{"compound": "orthorhombic AlCo2Y", "space_group": "Pmma, orthorhombic", "method": "r2SCAN with spin–orbit coupling", "orbital moments (spins along b, Y) [μB]": -0.016, "orbital moments (spins along b, Al) [μB]": -0.002, "orbital moments (spins along a, Y) [μB]": -0.006, "orbital moments (spins along a, Al) [μB]": -0.004}
{"compound": "monoclinic Al2Ca3As4", "space_group": "C2/c, monoclinic", "system": "Al-on-As antisite (Al_As), crystallographic site 8f, atomic coordinates (0.11, 0.33, 0.48)", "method": "r2SCAN with HSE06 band edges", "transition level above valence band (+1/0) [eV]": 0.31, "transition level below conduction band (+1/0) [eV]": 1.42, "transition level above valence band (0/-1) [eV]": 0.61, "transition level below conduction band (0/-1) [eV]": 1.11}
{"compound": "tetragonal PtIr2Ni", "space_group": "I-4m2, tetragonal", "method": "r²SCAN", "Curie Weiss temperature [K]": 147}
{"compound": "SrLa2P", "space_group": "R-3m", "method": "r2SCAN+rVV10", "field gradient Vzz (Sr) [×10²¹ V/m²]": -3.26, "field gradient's asymmetry (Sr)": 0.00, "quadrupole coupling size (Sr) [MHz]": 24.0, "highest NQR line (Sr) [MHz]": 4.01, "field gradient Vzz (La) [×10²¹ V/m²]": 0.32, "field gradient's asymmetry (La)": 0.00}
{"compound": "hexagonal Ge2Sb2Te5", "space_group": "P-3m1", "system": "holes", "method": "r2SCAN with spin–orbit coupling", "remark": "The undoped crystal's own electrons and holes change the coefficient by 10 μV/K or more up to 10¹⁸ per cm³ at 300 K, up to 10¹⁹ at 600 K and up to 10²⁰ at 900 K, and the second set's often at heavier doping and lower temperature too. Those values hang on the gap, and on giving electrons and holes the same relaxation time. r2SCAN usually makes a gap too narrow. HSE06 gives these bands a gap of 0.25 eV", "Seebeck coefficient at 600 K (doping 1e+21 per cm³) [μV/K]": 63}
{"compound": "3R-WSe2", "system": "W self-interstitial (W_i)", "method": "DD-RSH-CAM", "remark": "further charges may be stable", "transition level above valence band (+3/+2) [eV]": 0.07}
{"compound": "diamond cubic Si", "space_group": "Fd-3m, cubic", "system": "defect pair of Sn at a substitutional site and In at a substitutional site (Sn_Si–In_Si)", "method": "HSE", "net spin moment (charge 0) [μB]": 1, "net spin moment (charge -1) [μB]": 0}
{"compound": "Ag2Ga2SeS3", "space_group": "C2", "method": "GW (G0W0 from r2SCAN)", "calculated least direct gap [eV]": 2.32, "calculated band gap with spin-orbit coupling [eV]": 2.31, "calculated least direct gap with spin-orbit coupling [eV]": 2.31}